At the LAK on r²SCAN geometries level, an H atom (neighbours In at 1.92 Å (which has 4 O), In at 2.02 Å (4 O); nearest O at 2.67 and 2.75 Å) at an O vacancy holding one H (charge -1; as H on metal; the missing O was bonded to 3 In; nearest metals In at 2.0 Å, In at 2.0 Å, In at 2.2 Å, In at 3.3 Å and In at 3.8 Å) in a-InZnO (In:Zn = 2:1) (remark: such values missed their lab check, which had only other elements; a learned potential made the glass; the structure isn't a minimum in HSE06; it may ionize in a larger cell; metals trap two of the electrons, and in HSE06 such forms are almost never as stable as charge +1; includes a lasting rearrangement of the glass) shows a ²H QCC (C_Q) of 0.059 MHz and a η (EFG) of 0.11. According to LAK on r²SCAN geometries, an In atom (neighbours O at 2.02, 2.08, 2.10 and 2.12 Å; nearest metal Zn at 2.88 Å; 2.63 Å from the defect) at an O vacancy (charge +1; the missing O was bonded to 1 In and 3 Zn; nearest metals Zn at 1.9 Å, Zn at 1.9 Å, Zn at 2.5 Å, In at 2.6 Å and In at 3.3 Å) in a-InZnO (In:Zn = 1:3) (remark: not checked against measurements; a learned potential made the glass; it may ionize in a larger cell; the isotropic part lacks core polarization; this form is never the stable one in HSE06) has a ¹¹⁵In hyperfine tensor average (A_xx + A_yy + A_zz)/3 of 54.0 MHz, a principal value of A(¹¹⁵In) with the smallest magnitude of 53.0 MHz, a ¹¹⁵In hyperfine interaction along the principal axis of second-strongest coupling of 53.0 MHz and a ¹¹⁵In HFCC (largest-magnitude principal component) of 56.0 MHz. At the PBEsol on HSE06 geometries level, a boron dopant on a silicon site in beta-trisilicon tetranitride (charge 0, spin 1/2, about Cs symmetry, nucleus: Si with 4 N at 1.73 to 1.74 Å, 3.41 Å from the atom with the most spin, mean of 4 alike) (remark: the isotropic part lacks core polarization) shows an isotropic hyperfine interaction with the ²⁹Si nucleus of 3.63 MHz and an axial component b of the ²⁹Si hyperfine tensor (A∥ = a + 2b) of -0.36 MHz. According to RPBE//rev-vdW-DF2, the CH3CO adsorbate on Mo(110) (remark: the same calculation in rev-vdW-DF2 missed its lab check) has a formation energy w.r.t. CH4(g) + H2O(g) + H2(g) of 1.64 eV. According to rev-vdW-DF2, benzene adsorbed on Ru(0001), with a quarter layer of O in hcp hollows (2×2) (coverage 0.99 per nm², intact) has a shortest bond length between an C atom of the adsorbate and an Ru atom of the surface of 2.22 Å. According to transition-state theory on r²SCAN+rVV10, the reaction Ru(tmm)(CO)3 → Ru(tmm)(CO)2* + CO (Ru(tmm)(CO)3 = tricarbonyl(trimethylenemethane)ruthenium) at a full inhibitor layer of acetic acid (bound by AcOH + OH* → C2H3O2* + H2O; 6.7 per nm²), less one molecule per cell, on non-crystalline HfO2 with 6.7 surface OH groups per square nanometer (supercell area 1.19 nm², p_gas = 10 Pa) (remark: not checked against measurements; a surface atom is drawn up, over an unknown barrier; from a constrained structure, not a true saddle; one patch of a glass that a learned potential made; the final products' energy is unknown; with estimated vibrations) has a log10 of the site-normalised net rate (s⁻¹) at 150 °C, parallel reactions not considered of -52.3, a log10 of the site-normalised net rate (s⁻¹) at 250 °C, parallel reactions not considered of -42.4 and a log10 of the site-normalised net rate (s⁻¹) at 350 °C, parallel reactions not considered of -35.6. At the scalar-relativistic r²SCAN level, a neutral Rb atom interacting with a neutral Nb atom in vacuum (lowest state found, E(AB) − E(A) − E(B)) (remark: not checked against measurements) shows an interaction energy at a separation of 0.7 Å of 748.0 eV, an interaction energy at a separation of 0.8 Å of 473.3 eV, an interaction energy at a separation of 0.9 Å of 307.0 eV, an interaction energy at a separation of 1 Å of 201.1 eV, an interaction energy at a separation of 1.1 Å of 133.7 eV and an interaction energy at a separation of 1.2 Å of 89.44 eV. At the a collision-limit estimate on CCSD(T)//PBE0-D3(BJ) level, the gas-phase reaction Zr(MeCp)H3 → Zr(MeCp)H2 + H (remark: not checked against measurements) shows an upper limit of log10 k∞ (k∞ in s⁻¹) at 200 °C of -17.2, an upper limit of log10 k∞ (k∞ in s⁻¹) at 300 °C of -11.2 and an upper limit of log10 k∞ (k∞ in s⁻¹) at 400 °C of -7.0. At the r²SCAN on r²SCAN+rVV10 geometries level, a free-standing (101) film of 5 cation layers cut from polar orthorhombic (Pca21) ZrO2 (polar axis c, bare, faces named by its polarization as cut) (remark: not checked against measurements; the film left that phase as it relaxed, and what it became depends on the search) shows a slab energy in excess of the bulk crystal divided by the total area of both surfaces of 1.709 J/m^2, a ΔE_tot w.r.t. the bulk P21/c phase of 840.9 meV per cation and a vacuum level (VL) offset of the +P face with respect to the −P face of 0.00 eV. At the r²SCAN-D4//PBE0-D3(BJ) level, the gas-phase reaction GeCl2(NH3) → GeCl2 + NH3 (remark: not checked against measurements) shows a BDE at 298 K of 88.7 kJ mol⁻¹. According to r2SCAN, a substitutional boron dopant next to a substitutional germanium dopant in diamond (carbon) (charge +1, C3v symmetry, atom: the defect's B, with 3 C and 1 Ge as neighbours) has an Einstein wavenumber ν̃_E in the stiffest direction with the remaining atoms held fixed of 1033 cm-1, an Einstein-oscillator wavenumber ν̃_E for one atom vibrating along its second-stiffest axis in an otherwise rigid lattice of 1026 cm-1 and an Einstein-oscillator wavenumber ν̃_E for one atom vibrating along its axis of smallest force constant in an otherwise rigid lattice of 829 cm-1. At the PBE0-D3(BJ)//ωB97X-D3(BJ) level, gaseous AlMe2(OiPr) (name: isopropoxodimethylaluminium (DMAI)) (remark: not checked against measurements) shows a vertical ionization potential of 9.31 eV and an IE_ad of 8.77 eV. According to r2SCAN, bulk Si (Fd-3m) containing Sn_Si defects at a site fraction of 1.56% (7.7×10²⁰ cm⁻³) (periodic dopants in the neutral charge state, lattice vectors of the r2SCAN-relaxed undoped host, spin-orbit effects omitted) (remark: not checked against measurements) has a theoretical bandgap of the undoped material of 0.779 eV and a theoretical E_g between filled and empty bands (doped supercell, sampled k-points) of 0.742 eV. At the r²SCAN+rVV10 level, C2H2 adsorbed on bare α-Al2O3(0001) (coverage 0.73 per nm², intact) shows an adsorbate-induced shift of the vacuum level of 0.26 eV. According to LAK on r²SCAN geometries, an O atom (neighbours Zn at 1.89 Å (which has 4 O), Zn at 1.98 Å (4 O), Ga at 2.01 Å (4 O), Zn at 2.12 Å (4 O); 2.99 Å from the defect) at an O vacancy (charge +1; the missing O was bonded to 1 Ga and 3 Zn; nearest metals Ga at 2.0 Å, Zn at 2.1 Å, Zn at 2.3 Å, Zn at 2.4 Å and Zn at 3.5 Å) in a-GaZnO (Ga:Zn = 1:2) (remark: a learned potential made the glass; this form is never the stable one in HSE06) has an atomic s spin population ρ_s in the PAW sphere of 0.007 electrons and a p contribution to the atom's net spin in its projector augmented-wave (PAW) sphere of 0.040 electrons. According to r2SCAN, cubic Ta (elemental tantalum) (Im-3m) (constant hydrostatic P = 8 GPa, tension ∥ [111], other σ_ij relaxed, σ and ε referenced to the state under P alone) (remark: past the first instability in r2SCAN) has a lowest vibrational frequency of a small supercell strained 22.5% in tension (rigid translations removed, imaginary shown as negative) of -1.07 THz, a lowest vibrational frequency of a small supercell strained 25% in tension (rigid translations removed, imaginary shown as negative) of -1.45 THz, a lowest vibrational frequency of a small supercell strained 27.5% in tension (rigid translations removed, imaginary shown as negative) of -1.62 THz and a lowest vibrational frequency of a small supercell strained 32.5% in tension (rigid translations removed, imaginary shown as negative) of -1.75 THz.